crystal	system	theory	remark	transition-state energy relative to the separated reactants [eV]	Ea from the adsorbed state [eV]	adsorbed-product state energy with respect to the isolated reactants [eV]	reaction energy including product desorption, relative to the separated reactants [eV]
non-crystalline SiO2 with 4.1 surface OH groups per square nanometer	reaction O-H* + MoF6 → O-MoF5* + HF at a full inhibitor layer of acetic acid (bound by AcOH + OH* → C2H3O2* + H2O; 3.4 per nm²), less one molecule per cell,, 1.45 nm² cell	rev-vdW-DF2//r2SCAN+rVV10	not checked against measurements; one patch of a glass that a learned potential made; the slab has a lower form	0.62	0.71	-0.41	-0.01